Simulation summary

RPBE//rev-vdW-DF2 run on the reaction MoI4* + SiCl3* → MoI3* + SiCl3I* on Si-terminated Mo5Si3(110) (remark: only an estimate, as no saddle converged) finished: activation energy relative to the separately adsorbed reactants = 2.60 eV
RPBE//rev-vdW-DF2 run on reaction Ir(EtCp)(chd)* + O* → Ir(cyclo[C(CHCH3)CHCHCHCH])(chd)* + OH* on Ir(111) precovered with 7.4 O per nm², 1.61 nm² cell, chd: 1,3-cyclohexadiene (remark: includes a transfer of charge that depends on the cell, and is probably overstated; an adsorbed state may be short-lived) finished: activation energy relative to the separately adsorbed reactants = 0.87 eV
r²SCAN+rVV10//rev-vdW-DF2 run on surface reaction RhF6(ads) + B(ads) → RhF5(ads) + BF(ads) on Rh(111) bearing 23.8 preadsorbed B per nm², 1.01 nm² cell (remark: the same calculation in rev-vdW-DF2 missed its lab check on clean surfaces' barriers; the surface itself rearranges; the layer rearranges into a lower form than its reference; an adsorbed state may be short-lived; the layer has a lower arrangement that the search missed; the barrier may be too high, as the path starts above the reactants' lowest state; only an estimate, as no saddle converged; the slab's lower magnetic state isn't used; further bonds break past the saddle) finished: activation energy relative to the separately adsorbed reactants = 2.10 eV
RPBE//rev-vdW-DF2 run on reaction H2* + Cl* → HCl* + H* on Al-terminated γ-TiAl(110) precovered with 11.0 Cl per nm², 1.37 nm² cell (remark: the surface itself rearranges; the layer rearranges into a lower form than its reference; the layer has a lower arrangement that the search missed; the barrier may be too high, as the path starts above the reactants' lowest state; may include a further rebuilding of the surface; the layer is metastable) finished: activation energy relative to the separately adsorbed reactants = 3.36 eV
optB88-vdW//rev-vdW-DF2 run on surface reaction Ru(CO)5(ads) + O(ads) → Ru(CO)4(ads) + CO2(ads) on Ru(0001) bearing 5.0 preadsorbed O per nm², 1.59 nm² cell (remark: the same calculation in rev-vdW-DF2 missed its lab check on clean surfaces' barriers; a ligand is bound by another atom than usual; an adsorbed state may be short-lived; the barrier may be far too high, as the path may not begin at the reactant's lowest pose) finished: activation energy relative to the separately adsorbed reactants = 2.20 eV
r²SCAN+rVV10//rev-vdW-DF2 run on surface reaction MoO2I2(ads) + B(ads) → MoO2I(ads) + BI(ads) on Mo(321) bearing 16.2 preadsorbed B per nm², 1.11 nm² cell (remark: the same calculation in rev-vdW-DF2 missed its lab check on clean surfaces' barriers; it may split as it lands; the search may have missed a lower arrangement of the layer) finished: activation energy relative to the separately adsorbed reactants = 0.80 eV
r²SCAN+rVV10//rev-vdW-DF2 run on the reaction HCl* + O* → OH* + Cl* on Al/Cu-terminated θ-CuAl2(101) (remark: the same calculation in rev-vdW-DF2 missed its lab check) finished: activation energy relative to the separately adsorbed reactants = 0.03 eV
optB88-vdW//rev-vdW-DF2 run on reaction Ti(N(CH3)2)2Cl2* + H* → Ti(N(CH3)2)Cl2* + HN(CH3)2* on Si/Ti-terminated Ti5Si3(0001) (remark: the same calculation in rev-vdW-DF2 missed its lab check; the program warned about an electronic state; the barrier may be far too high, as the path may not begin at the reactant's lowest pose) finished: activation energy relative to the separately adsorbed reactants = 2.16 eV
r²SCAN+rVV10//rev-vdW-DF2 run on reaction Ni(tmeda)Cl2* + Al* → Ni(tmeda)Cl* + AlCl* on Al-terminated NiAl(100), tmeda: tetramethylethylenediamine (remark: the same calculation in rev-vdW-DF2 missed its lab check; the barrier may be too low, as DFT didn't follow the whole path; the barrier may be far too high, as the path may not begin at the reactant's lowest pose) finished: activation energy relative to the separately adsorbed reactants = 1.38 eV
r²SCAN+rVV10//rev-vdW-DF2 run on reaction Ni(Me-amd)* + H* → Ni* + HMe-amd* on Al-terminated Ni2Al3(10-11), HMe-amd: N,N'-dimethylacetamidine, Me-amd: N,N'-dimethylacetamidinate (remark: the same calculation in rev-vdW-DF2 missed its lab check) finished: activation energy relative to the separately adsorbed reactants = 1.72 eV
RPBE//rev-vdW-DF2 run on the reaction H2* + Cl* → HCl* + H* on Ni/Si-terminated NiSi(111) precovered with 6.9 Cl per nm², 1.16 nm² cell (remark: the layer rearranges into a higher form than its reference, and a lower one may exist) finished: activation energy relative to the separately adsorbed reactants = 1.13 eV, reverse Ea relative to isolated adsorbed products = 0.69 eV
optB88-vdW//rev-vdW-DF2 run on Al(CH3)3* + WBr5* → Al(CH3)3Br* + WBr4* on W(110) (remark: the same calculation in rev-vdW-DF2 missed its lab check; only an estimate, as no saddle converged; the top lies below the separated reactants or products) finished: activation energy relative to the separately adsorbed reactants = -0.38 eV